Calculated properties

At the r2SCAN+rVV10 level, a freestanding (111)-oriented HfO$_2$ thin film 4 cation layers thick, cut from the ferroelectric orthorhombic Pca2_1 phase (P along c, 1 F⁻ adsorbed on the P+ surface and 1 F substituting for O on the P− surface per 45 Å²) (remark: not checked against measurements) shows a mean bond length of F bound to 1 cation (at the polarization's positive face) of 1.94 Å, a mean Bader charge of F bound to 1 cation (at the polarization's positive face) of -0.72 e, a mean cation–O bond length for 2-coordinate O on the positively polarized surface of 1.98 Å, an average Bader charge on O atoms bonded to 2 cations at the positively polarized surface of -1.24 e, a mean cation–O bond length for 3-coordinate O on the positively polarized surface of 2.15 Å and an average Bader charge on O atoms bonded to 3 cations at the positively polarized surface of -1.33 e.